Simulation summary

PbCdK2 (001) surface (Cmcm), K2Pb-terminated, with Cd beneath, from the bulk band edges; r2SCAN; E_vac − E_VBM: 2.80 eV
In2AgAsS2 (116) surface (I-4m2), In2AgAsS2-terminated, with In2AgAsS2 beneath, from the bulk band edges; HSE06; E_vac − E_VBM: 5.74 eV
MoMnSr2O6 (001) surface (I4/m), MnMoO4-terminated, with O beneath, from the bulk band edges; r2SCAN+U; E_vac − E_VBM: 4.87 eV
ZnCaO2 (100) surface (Pna21), CaO-terminated, with Zn beneath, from the bulk band edges; r2SCAN; E_vac − E_VBM: 4.64 eV
byströmite (magnesium antimonate), (100) surface, terminated by 3 O, with MgSb2 beneath, from the bulk band edges; HSE06; E_vac − E_VBM: 9.52 eV
HfBiSbO6 (10-12) surface (P-31c), terminated by 2 O, with O beneath, from the bulk band edges; HSE06; E_vac − E_VBM: 7.11 eV
Ca2Sr2P2O (103) surface (I4/mmm), terminated by a half-occupied layer of Sr2Ca, with P beneath, from the bulk band edges; HSE06; E_vac − E_VBM: 2.21 eV
Zn2TeSe (P-4m2), (001) surface, ending in half a plane of Zn over Se, from the bulk band edges; HSE06; E_vac − E_VBM: 5.65 eV
SnTe (tin monotelluride) (Pnma), (100) surface, Sn-terminated, with Te beneath, from the bulk band edges; HSE06; E_vac − E_VBM: 4.36 eV
Mg2SiO4 (dimagnesium silicate) (P-3m1), (10-10) surface, terminated by a half-occupied layer of Mg, with 2 O beneath, from the bulk band edges; HSE06; E_vac − E_VBM: 4.36 eV
C2H4CuN8O2 (100) surface (P-1), H-terminated, with 2 N beneath, from the bulk band edges; r2SCAN+rVV10; E_vac − E_VBM: 7.09 eV
anti-Ruddlesden-Popper Sr4P2O (I4/mmm), (101) surface, ending in SrO over Sr, from the bulk band edges; r2SCAN+rVV10; E_vac − E_VBM: 2.45 eV
Ca3Ga2Ge4O14 (calcium gallogermanate) (C2), (100) surface, O-terminated, with Ca beneath, from the bulk band edges; r2SCAN; E_vac − E_VBM: 7.74 eV
ordered ZnSe0.5S0.5 (11-20) surface (R3m), Zn2SeS-terminated, with Zn2SeS beneath, from the bulk band edges; HSE06; E_vac − E_VBM: 6.33 eV
SrRuO3 (monostrontium ruthenate) (Cm), (20-1) surface, Sr-terminated, with O beneath, from the bulk band edges; r2SCAN; E_vac − E_VBM: 2.49 eV
GdK3As2S8 (010) surface (C2/c), terminated by a half-occupied layer of K, with KS2 beneath, from the bulk band edges; HSE06; E_vac − E_VBM: 5.20 eV
orthorhombic-I zirconium oxide (121) surface (Pbca), O-terminated, with 4 O beneath, from the bulk band edges; r2SCAN; E_vac − E_VBM: 7.39 eV
ordered CaTe0.2Se0.8 (001) surface (I4/m), Ca5TeSe4-terminated, with Ca5TeSe4 beneath, from the bulk band edges; HSE06; E_vac − E_VBM: 5.12 eV
CuHo3SiS7 (10-10) surface (P63), S-terminated, with S and Ho beneath, from the bulk band edges; HSE06 (remark: 4f levels left out); E_vac − E_VBM: 6.33 eV
InCuGeSe4 (001) surface (I-4), Ge-terminated, with 2 Se beneath, from the bulk band edges; HSE06; E_vac − E_VBM: 5.70 eV
Rb3Sb2Br9 (10-10) surface (P-3m1), terminated by 2 Br, with RbSbBr, 2 Br and RbSbBr beneath, from the bulk band edges; HSE06; E_vac − E_VBM: 5.69 eV
Cu6Fe2SnS8 (P-4m2), (111) surface, ending in Cu4FeS4 over Cu2FeSnS4, from the bulk band edges; r2SCAN; E_vac − E_VBM: 5.38 eV
ZnSeO4·H2O (C2/c), (010) surface, ending in 2 O over 2 H, from the bulk band edges; HSE06; E_vac − E_VBM: 9.90 eV
Ba2LaAlTe5 (Cmc21), (100) surface, ending in Ba2LaAlTe5 over Ba2LaAlTe5, from the bulk band edges; r2SCAN+rVV10; E_vac − E_VBM: 4.74 eV